DFT results

crystal	symmetry	theory	remark	energy relative to the Pmm2 phase [meV/atom]
rock-salt SiC	Fm-3m	MS2	doubtful: it includes the strain energy of another functional's geometry	-315.8
lead zirconium tin oxide Pb<sub>2</sub>ZrSnO<sub>6</sub>	No. 99	revPBE	-	-5.86
Ge2ZrTiO6	R3m	LAK	doubtful: it includes the strain energy of another functional's geometry	-143.4
PZT 50/50 (Pb<sub>2</sub>ZrTiO<sub>6</sub>)	No. 160	PBE	-	5.19